First-principles data

crystal, symmetry, case, theory, remark, result
diamond cubic silicon, -, "complex of a fluorine interstitial and a vacancy, net spin 0 μB at charge +1 and 1 μB at charge 0", HSE06, "other motions may carry the capture; the carrier changes its orbital on the way; such barriers missed their lab check, and real ones can be far lower", hole capture barrier from Marcus theory (initial charge state 0) 0.09 eV
corundum (aluminium oxide), -, "complex of an aluminum monovacancy and a fluorine-on-oxygen substitution, in its lowest form at each charge", HSEsol, the supercell may bias an open shell's anisotropy; not checked against measurements, "P_min (q = 0), lowest principal value of the elastic dipole tensor P_ij (P > 0 for expansion) 3.2 eV; median of the three elastic dipole tensor eigenvalues for the defect with charge 0 (positive when the crystal tends to expand) 6.4 eV; largest principal value of the elastic dipole tensor in charge state 0 (positive for lattice expansion) 7.9 eV"
amorphous oxide with a metal composition of In:Ga:Zn = 2:1:2, -, "In atom (bonded to 5 O; 3.59 Å from the defect) at an O vacancy holding one H (charge +1; as H on metal; the missing O was bonded to 1 In, 1 Ga and 1 Zn; nearest metals Ga at 1.8 Å, Zn at 1.9 Å, In at 2.2 Å, In at 3.5 Å and Ga at 3.5 Å)", r2SCAN, "not checked against measurements; a learned potential made the glass; without the cell's charged background, about 0.2 eV higher per unit of positive charge; with the core hole its sign may differ", "initial-state contribution to the In 1s binding energy shift from the average over In atoms in the defect-free film 0.43 eV; ΔE_B(In 1s, initial state) with respect to the same site in the defect-free cell 0.00 eV"
Ruddlesden-Popper phase Sr4Ti3O10, -, "(001) film at +3% biaxial strain, space group Aea2, the ideal Ruddlesden-Popper cell's axes a ≤ b, single domain at 0 K and fixed strain", LDA, "the same calculation in r2SCAN+rVV10 missed its lab check; the Ruddlesden-Popper cell can't hold tilts that may lower it; the cell is polar, so this may be a frozen ferroelectric's response", mean static relative permittivity 46.2; static out-of-plane permittivity 25.3; static dielectric constant along a 56.7; static permittivity in the b direction 56.7; total (ionic + electronic) dielectric constant in the c direction 25.3
4H-silicon carbide, #186, "complex of a hydrogen interstitial and a carbon interstitial, 4H polytype, charge 0, Cs symmetry, local vibrational mode: the 3rd highest of 7, shared by the defect's C and H", HSE06 at r2SCAN's lattice, -, harmonic wavenumber ν̃ 1416 cm⁻¹
amorphous form of InGaZnO4, -, "In atom (bonded to 6 O at 2.08 to 2.40 Å), defect-free, quenched sample 6", r2SCAN, "such values missed their lab check, which had only other elements; a learned potential made the glass; the sign means little, as η is near 1", ¹¹⁵In quadrupolar coupling constant C_Q 168 MHz; quadrupolar asymmetry 0.90
amorphous indium gallium oxide (2:1 In:Ga) with one O replaced by N, -, "at an O site originally bonded to Ga at 1.87 Å, Ga at 1.92 Å, In at 2.24 Å, Fermi level at the conduction band minimum, against ½N2 and ½O2", r2SCAN, "a learned potential made the glass; not checked against measurements, and a related check on crystals missed; one site in one model; may include the glass's own relaxation", formation energy in charge state +1 4.46 eV; formation energy in charge state -1 4.28 eV
bare NiAl(110), -, "etch step CH3F(g) → CH3 (on 1 Al and 2 Ni) + F (on 1 Al) (CH3F breaking its C-F bond), 0.92 nm² cell", transition-state theory on rev-vdW-DF2//r2SCAN+rVV10, not checked against measurements, "log10 r (r in s⁻¹ per free site) from the gas phase at 1 Torr, 25 °C -3.9; log10 r (r in s⁻¹ per free site) from the gas phase at 1 Torr, 250 °C -0.7; log10 r (r in s⁻¹ per free site) from the gas phase at 1 Torr, 600 °C 1.3; log10(k/s⁻¹) from the adsorbed state at 25 °C 3.0; log10(k/s⁻¹) from the adsorbed state at 250 °C 7.5"
rutile (titania), -, "yttrium-on-titanium substitution, charge -1, atom: O with 2 Ti at 1.89 to 1.90 Å and 1 Y at 2.19 Å, 2.2 Å from the defect", r2SCAN, -, net Bader charge on O in the ground state -1.19 e; Bader charge difference Δq of O (defective minus pristine crystal) -0.02 e
amorphous SiO2 with one OH group to six Si (modelled as Si36O75H6), -, "reaction Si-O + H2 → Si-H + H-O of one molecule with one Si-O bond, at one 1.63 Å bond picked for a low transition state, with the attacked Si bonded to 4 O, and the leaving O to 2 Si at an angle of 138° to the bond", r2SCAN+rVV10, this method missed its lab check on reaction energies; the glass is a bond-switching model, reaction energy relative to the gas-phase molecule and the pristine glass (negative = exothermic) 0.82 eV
bare (100) face of TiN, -, "inhibitor layer of trimethylamine (bound by NMe3 → C3H8N* + ½ H2), 1.78 nm² cell, 0.6 molecules per nm²", r2SCAN+rVV10, its electronic state is in doubt; this layer may not form, work function 2.75 eV
aqueous cleavage of the Si-O bond of Si(OSi(OH)3)2F-OSi(OH)3 (a cluster model of SiO2) by H3PO4, -, "3 further explicit waters, etchant at 1 mol/L, associative path", PBE0-D3(BJ)/SMD//B3LYP-D4, this method missed its lab check, Gibbs free energy barrier at 25 °C (largest rise from the reactants or any preceding minimum) 77.0 kJ/mol; log10 of the reaction rate per bond in 1/s from the Eyring equation at 25 °C with 1 M etchant -0.7
[TiF3(OH)(H2O)2](aq) + HF(aq) = [TiF4(H2O)2](aq) + H2O, -, -, DLPNO-CCSD(T)/CBS//B3LYP-D4 plus ωB97M-V/SMD solvation with no outer waters, "not checked against measurements, and ωB97M-V/SMD's mean absolute error on binding constants is 8.1 log units", base-10 logarithm of the equilibrium constant at 25 °C 6.8
m-ZrO2 (space group P21/c) with substitutional La at 6.25% and Ga at 6.25% of cation sites plus charge-compensating vacancies at 3.12% of O sites, -, "stress-free, one quasi-random Zr28La2Ga2O62 cell", r2SCAN+rVV10, -, Born effective charge Z* of La (average) 4.26 e; Born effective charge Z* of Zr (average) 5.25 e; Born effective charge Z* of Ga (average) 3.49 e; Born effective charge Z* of O (average) -2.62 e
an extra F atom in amorphous Ti35Si22N43, -, "in one cell, at the highest saddle of the easiest endless path, with nearby atoms Si 1.76, Ti 2.27, Ti 2.50, Ti 2.73 Å away, without zero-point energy", RPBE on rescaled r2SCAN geometries, not checked against measurements; for H in metallic glasses such barriers are mostly above the measured ones; a learned potential made the glass, E_a for permeation from F2(g) per atom -1.11 eV; diffusion activation energy 2.51 eV
the aqueous cleavage of the In-As bond of In(OH)2(H2O)-AsH2 (a cluster model of InAs) by HBr, -, "3 further explicit waters, etchant at 1 mol/L, its parts already together, a path on which the metal first binds the new group", LC-ωPBE-D3(BJ)/SMD//B3LYP-D4, this method missed its lab check; includes the metal's uptake of water; the metal may hold too few waters, "ΔG of the reactant complex vs. separated reactants (25 °C) -50.0 kJ/mol; ΔG of TS1 for In-Br bond formation at 25 °C with respect to the separate reactants -30.1 kJ/mol; Gibbs energy change at 25 °C from the separated reactants to the first intermediate (bond uncleaved, metal bearing a new group other than water) -75.6 kJ/mol; Gibbs free energy of TS2 (3 H transfers) relative to the separated reactants at 25 °C 11.2 kJ/mol; Gibbs free energy change at 25 °C from the separated reactants to the second intermediate, with the bond intact and a new non-water ligand on the metal center -31.7 kJ/mol; free energy at 25 °C of the third activated complex (cleavage of the In-As bond) with the separated reactants taken as zero -16.2 kJ/mol"